With PBEsol, we obtain for Ca10N4S3Se (space group P1) an E_f of -1.40 eV per atom.

With vdW-DF-C09, we obtain for the (0 0 1) surface of MnPd4 (space group I4/m) (thickness t = 5.9 Å) (remark: not the ground state) a total magnetic moment per atom of 0.95 μB/atom.

Calculations on the (110) surface of Ag2ZnGeS4 (space group Pmn21) (10.2 Å film) with vdW-DF2 yield a calculated E_g^dir of 1.540 eV. Measurements on bulk Ag2ZnGeS4 (tetragonal, I-42m) find a band gap of 2.5 eV.

Calculations on the (0001) surface of Cu2Mg4Ni (space group R-3m) (thickness t = 14.0 Å) with HSE06 yield a N(E) within ~0.2 eV of E_F of 0.388 states/eV per atom.

Calculations on the point defect Cd_Al in purple plague (AuAl2) (sublattice concentration 1/16) with PBEsol yield a substitution energy of 0.84 eV.

With vdW-DF-C09, we obtain for the (110) surface of WCr4 (space group I4/m) (13.7 Å film) a work function Φ of 3.63 eV.

With LDA, we obtain for the (1 0 0) surface of Cl3Rb (space group P-1) (thickness t = 22.0 Å) a CBM depth below vacuum of 4.79 eV.

Calculations on a neutral Fe-on-Al antisite in Zr6FeAl2 (space group P-62m) (27-atom cell, from the pure elements) with AM05 (remark: doubtful: it includes the strain energy of another functional's geometry) yield a formation energy of 1.30 eV.